DFT results

compound; symmetry; system; functional; mean atomic volume [Å^3/atom]
MnGeO2; Cmc21; -2% biaxial strain in the (010) plane; rev-vdW-DF2; 13
Hf3Ga2; P4/mbm; -; GGA-PBEsol; 19